Task: estimate the r²SCAN result for neutral interstitial U in uranium diantimonide (P4/nmm, tetragonal) (24-atom cell, U-rich) (remark: doubtful: it includes the strain energy of another functional's geometry).
Answer: E_f 2.30 eV